the yttrium bismuth vanadium oxide YBi₃V₄O₁₆ (space group C222, No. 21) was studied in r2SCAN, where its calculated band gap equals 3.04 eV. Within r2SCAN+U+rVV10, Tl3Fe2Cl9 (space group P-3m1) is found to have a hole mass (in the ab plane) of 1.5 m_e and a hole mass (along c) of 1.6 m_e. Within r2SCAN, CuTl₂AsO₄ (space group P2₁, No. 4) is found to have a volume of 17.7 Å³/atom. Within HSE06, the lithium hafnium sulfide Li₂HfS₃ (space group C2/m, No. 12) is found to have a calculated band gap of 2.60 eV.